Computed values

[r2SCAN+rVV10] TiN(100) (clean surface), reaction Ru(chd)(CO)3 → Ru(chd)(CO)2* + CO* (Ru(chd)(CO)3 = tricarbonyl(1,3-cyclohexadiene)ruthenium) at a full inhibitor layer of bis(dimethylamino)dimethylsilane (bound by SiMe2(NMe2)2 → SiC4H12N* + C2H6N*; 1.1 per nm²), less one molecule per cell,, 1.78 nm² supercell (remark: not checked against measurements): reaction energy with the products still adsorbed, referenced to the separated reactants = -0.56 eV
[RPBE//rev-vdW-DF2] MoSi2(10-11) surface reaction SiHCl2* → SiCl2* + H* (hexagonal crystal structure, Si-terminated slab) (remark: not checked against measurements): energy of reaction with all species adsorbed separately = -0.71 eV
[RPBE//rev-vdW-DF2] loss of one H atom from adsorbed CH3CH2C(O)CHCHCHCHCH to the Mo(110) surface, leaving CH3CH2C(O)CHCHCCHCH* and H* (remark: not checked against measurements): energy of reaction with all species adsorbed separately = -0.38 eV
[optB88-vdW//rev-vdW-DF2] the reaction CH2CC* → CHCC* + H* on Si-terminated C49-TiSi2(021) (axes a < c < b) (remark: not checked against measurements): energy of reaction with all species adsorbed separately = -0.18 eV
[HSE06-D3(BJ)//r2SCAN+rVV10 with a CCSD(T) cluster correction] methylated amorphous SiO2 with 2.8 × 10¹⁴ Si-CH3/cm² and 1.4 × 10¹⁴ OH/cm² (SiOCH model), reaction O-H* + EtI → O-C2H5* + HI (EtI = iodoethane), 1.45 nm² supercell (remark: not checked against measurements; one patch of a glass that a learned potential made; the slab may have a lower form): reaction energy with the products still adsorbed, referenced to the separated reactants = -0.06 eV, reaction energy between isolated reactants and isolated products = 0.24 eV, ΔE_des (gaseous product) = 0.30 eV
[rev-vdW-DF2//r2SCAN+rVV10] bare W(110), reaction [S]* + Ru(tmm)(CO)3 → [S]Ru(tmm)(CO)2* + CO (Ru(tmm)(CO)3 = tricarbonyl(trimethylenemethane)ruthenium) at a full inhibitor layer of butanethiol (bound by BuSH → C4H9* + S* + ½ H2; 2.7 per nm²), 1.48 nm² cell (remark: not checked against measurements): reaction energy with the products still adsorbed, referenced to the separated reactants = 0.16 eV, reaction energy between isolated reactants and isolated products = 0.88 eV
[optB88-vdW//r2SCAN+rVV10] amorphous HfO2 with 6.7 OH per nm², reaction O-H* + WF6 → O-WF5* + HF, 1.19 nm² cell (remark: not checked against measurements; one patch of a glass that a learned potential made): reaction energy with the products still adsorbed, referenced to the separated reactants = -1.58 eV, reaction energy between isolated reactants and isolated products = -0.89 eV, ΔE_des (gaseous product) = 0.69 eV
[RPBE//rev-vdW-DF2] reaction Al(CH3CH(CH2)CH3)2(Cp)* → Al(CH3CH(CH2)CH3)2* + (Cp)* on Al-terminated Al3Ta(110) (remark: this method puts whole depositions too far uphill): energy of reaction with all species adsorbed separately = -0.86 eV